DFT results

LAK run on HfCrN2 (P4/mmm, no. 123) finished: density of states N(E) averaged over approximately E_F ± 0.2 eV = 0.311 states/eV per atom, mean magnitude of the group velocity on the Fermi surface = 6.098 10⁵ m/s, spin polarisation of the electronic states near the Fermi level = 38.39 %, largest atomic spin magnetic moment = 3.049 Bohr magnetons
DFT (PBE) run on Pd3Ru (Pm-3m) finished: lowest zone-center optical phonon frequency (negative if imaginary) = 151.1 1/cm
PET-OMat-S (machine-learned potential) run on KYS2 (R-3m, no. 166), -1.5% (0001) biaxial strain finished: E_strained − E_unstrained = 3.794 meV per atom, mean in-plane stress (negative in compression) = -1.573 GPa
DFT (PBEsol) run on ordered Sn0.25Si0.75C (P-43m, no. 215), -3.6% axial strain in the [111] direction finished: ε(0) = 11.6
GW (G0W0@LDA) run on LiBeP (P4/nmm, no. 129) finished: calculated band gap E_g = 2.07 eV
DFT (PBE) run on Sr13Co2Al12 (C2/m, no. 12) finished: E_form = -0.12 eV atom⁻¹
DFT (PBE) run on PbGaAlTe4 (I222) finished: D_calc = 5.879 g cm⁻³, mean nearest-neighbor separation = 2.775 angstrom, lattice parameter a = 6.730 angstrom, cell parameter along the b axis = 8.254 angstrom, c = 8.281 angstrom, ⟨d_NN⟩ (Pb site, 8-fold coordination) = 3.479 angstrom
DFT (PBEsol) run on SnTe5, sheet finished: vacuum work function = 4.95 eV